DFT results

DFT-r2SCAN predicts that Lu2CrFeSi4 in Amm2 has a calculated band gap of 0.00 eV.
HSE06+D3 gives Tl2GeBr6 in Fm-3m a calculated band gap of 1.57 eV.